Calculated properties

- surface reaction SiH(CH₃)₃* → SiH(CH₃)₂* + CH₃* on the (0001) facet of Ru precovered with 2.5 acac nm⁻², 1.59 nm² cell, acac: acetylacetonate: optB88-vdW//rev-vdW-DF2 (remark: the same calculation in rev-vdW-DF2 missed its lab check on clean surfaces' barriers; the saddle has no imaginary mode on a rigid slab; DFT didn't follow the whole path; an earlier saddle may be higher; the clean surface's cell may differ in width) energy of the transition state less that on the clean surface, both relative to the gas -0.26 eV